Formula & Space group & Case & Functional & Remark & Result \\
\hline
single Mn atom on suspended h-BN monolayer containing one Stone-Wales (5-7-7-5) defect & - & as-landed position, atom supplied from below & r²SCAN+rVV10 & the atom heals the defect & Bader charge on the Mn atom 0.05 e; Hirshfeld moment on Mn 5.02 μ_B; net spin magnetization 5 μ_B; shortest Mn-B distance 3.73 angstrom; shortest Mn-N distance 3.74 angstrom \\
Pt (platinum) & Fm-3m, No. 225 & substitutional Mn on the Pt site at the (111) intrinsic stacking fault & r2SCAN & - & Bader charge of Mn at the site nearest the fault plane 1.13 e; distance between manganese and its closest atom, for Mn on the site nearest the fault plane 2.762 angstrom; Bader charge on Mn in the bulk-like region far from the fault 1.13 e; nearest-neighbor distance of Mn far from the fault 2.753 angstrom; defect relaxation volume away from the fault, in the bulk-like region -1.1 Å³ \\
one Mn atom on free-standing monolayer 1T-TiS2 with two S vacancies, one in each face and as close as they can be & - & where it lands & r²SCAN+rVV10 & - & Bader charge on the Mn atom 1.03 e; Hirshfeld moment on Mn 4.05 μ_B; net spin magnetization 1 μ_B; shortest Mn-S distance 2.23 angstrom; shortest Mn-Ti distance 2.78 angstrom \\
single Mn adatom on suspended graphene with one C vacancy, biaxially stretched by 6% & - & at the relaxed adatom position & r²SCAN+rVV10 & - & Bader charge on the Mn atom 1.12 e; Hirshfeld moment on Mn 2.88 μ_B; net spin magnetization 3 μ_B; shortest Mn-C distance 1.86 angstrom \\